DFT results

Calculations on the product complex of the gas-phase reaction Hf(CH3O)(MeCp)2(CH3) + Si(NH2)4 → Hf(MeCp)2(CH3)(NH2) + Si(NH2)3(OCH3) (singlet; second reactant: a molecular model of an amino group; surface modeled: silicon nitride) with ωB97M-V//ωB97X-D3(BJ) (remark: not checked against measurements) yield an enthalpy at 298 K relative to the separated reactants of -18.0 kJ/mol.
With transition-state theory on optB88-vdW//r2SCAN+rVV10, we obtain for the reaction C5H13O2Si* → C3H7* + C2H6O2Si* at a full inhibitor layer of trimethoxy(propyl)silane (bound by Si(nPr)(OMe)3 → SiC5H13O2* + CH3O*; 1.3 per nm²) on clean C54-TiSi2(001) surface (1.57 nm² cell) (remark: r2SCAN+rVV10 missed its lab check on layers' densities and losses; other bonds change too; the product can fall back, so it assumes a further step that takes 1 s; the products may lie far above their lowest places; the slab has a lower form) a log10 of the net rate per site in s⁻¹, ignoring competing reactions (150 °C) of -10.3, a log10 of the net rate per site in s⁻¹, ignoring competing reactions (250 °C) of -8.3, a log10 of the net rate per site in s⁻¹, ignoring competing reactions (350 °C) of -7.0 and a log10 of the net rate per site in s⁻¹, ignoring competing reactions (450 °C) of -6.0.